We ran r2SCAN on the recoil ejection of SiH3 from the surface of Si(111), with one H on each top Si atom, then modified (added H: 6.9 per nm²) (kick along the outward normal to the group SiH3 as a whole, which has 1 Si-Si bond to the surface and whose Si lies 0.68 Å below the highest atom, 1.15 nm² cell at 0 K) and found that its length of its Si-Si bond to the surface (before the kick) is 2.35 Å, its mean Si-H bond length within the group (before the kick) is 1.48 Å and its total Bader charge of the group before recoil is 0.04 e.